First-principles data

Crystal; Space group; Functional; Electron band mass [m_0]
Pb₂SrCaTe₄; P2/m, #10; r²SCAN; 0.23